{"compound": "triclinic C14H14CdCl2N2O4", "space_group": "P-1, triclinic", "method": "r2SCAN+rVV10", "Cd-site Vzz [×10²¹ V/m²]": -3.56, "cadmium electric field gradient (EFG) asymmetry parameter": 0.80}
{"compound": "Y2MnN3", "space_group": "Immm", "method": "r²SCAN", "average spin moment per Mn atom including induced moments [μ_B]": 3.63}
{"compound": "tetragonal ScCo4Ge2", "space_group": "P4_2/mnm, tetragonal", "method": "r²SCAN", "net spin moment [Bohr magnetons per atom]": 0.89}
{"compound": "orthorhombic Mn8Ge", "space_group": "Fmmm, orthorhombic", "method": "r²SCAN", "net spin moment [Bohr magnetons per atom]": 0.00}
{"compound": "MgPt2Zn6", "space_group": "C2/m", "method": "r²SCAN", "average QTAIM charge of Mg [e]": 1.61, "average QTAIM charge of Pt [e]": -1.39, "average QTAIM charge of Zn [e]": 0.19}
{"compound": "monoclinic Na6I5Br", "space_group": "C2/m, monoclinic", "method": "r2SCAN+rVV10", "cell volume per atom [Å3/atom]": 31.5}
{"compound": "rhombohedral RbTl2CrBr6", "space_group": "R-3, rhombohedral", "method": "r2SCAN+U+rVV10", "net spin moment [Bohr magnetons per atom]": 0.30}
{"compound": "tetragonal Ni2Pt6Zn", "space_group": "P4_2/mnm, tetragonal", "method": "r²SCAN", "mean Bader basin volume V_Bader of Ni [Å³]": 10.1, "mean Bader basin volume V_Bader of Pt [Å³]": 16.2, "mean Bader basin volume V_Bader of Zn [Å³]": 9.5}